First-principles data

According to PBE+D3(BJ), NbWS2Se2 (P-6m2) (on the lattice of ReWS2Se2) has a mean distance to the nearest neighbour of 2.485 Å and a mean distance from the Nb site to its 6 nearest neighbours of 2.563 Å.